Calculated properties

* magnesia (MgO) [Fm3̄m, cubic], Pt_Mg, charge -1, spin 1/2, about D4h symmetry, nucleus: Mg with 6 O at 2.09 to 2.13 Å, 2.95 Å from the atom with the most spin, mean of 4 alike: PBEsol on HSE06 geometries (remark: the isotropic part lacks core polarization) isotropic ²⁵Mg hyperfine coupling a 0.66 MHz, axial ²⁵Mg hyperfine coupling b (A∥ = a + 2b) -0.13 MHz